First-principles data

## gas-phase reaction Si(CH3)3(N(CH3)2) + CH3SH → Si(CH3)3(SCH3) + HN(CH3)2
ωB97X-D3(BJ) results
d(Si–S) of the new bond in the first product: 2.14 Å
Mayer's bond order for the new silicon-sulfur bond in the first-listed product: 1.10
net atomic charge of Si in the first product by Hirshfeld partitioning: 0.35 e
r_H–N (new bond in product 2): 1.01 Å
Mayer bond order between the newly bonded H and N atoms in the second product: 0.98